a-SiO₂ (4.1 OH/nm²), (dimethylamino)dimethyl(octyl)silane adsorbed, lateral cell area: 2.90 nm²; transition-state theory on ωB97M-V//r2SCAN+rVV10 (remark: not checked against measurements; crowded by its periodic images; one patch of a glass that a learned potential made; the slab has a lower form); Arrhenius activation energy of molecular desorption (250 °C) 1.26 eV; log10 of the rate constant of molecular desorption in s⁻¹ (150 °C) 5.0; log10 of the rate constant of molecular desorption in s⁻¹ (250 °C) 7.9; log10 of the rate constant of molecular desorption in s⁻¹ (350 °C) 9.8; log10 of the rate constant of molecular desorption in s⁻¹ (450 °C) 11.2